## KNa2Sb in Fm-3m, +0.8% biaxial strain in the (001) plane
DFT (PBEsol) results
E(ε) − E(0): 0.256 meV atom⁻¹
average in-plane stress (tensile positive): 0.273 GPa

## ordered Mg0.5Cd0.5Te in #26
PET-OMAD-S (machine-learned potential) results
E_f: -0.6 eV atom⁻¹